compound	case	theory	remark	Bader charge of F (ground state) [e]	Bader charge of F (with the core hole, counting its charge) [e]	adsorbate's gain of Bader electrons with the core hole (which overstates the charge transfer)
clean (0001)-oriented α-Al2O3 surface	F atom (in F4Mo; bonded to Mo, and to Al of the surface) of reacted MoF6 (split into F4Mo (on Al and O) and 2 × F (on Al)), adsorbed at an areal density of 0.73/nm²	r2SCAN on r2SCAN+rVV10 geometries	other products may be lower	-0.77	-0.02	0.27